* TaIr6GeSi (P-6): LDA calculated Eg 0.00 eV
* MoSSe, sheet: HSE06 (remark: doubtful) ionization potential (IP) 6.45 eV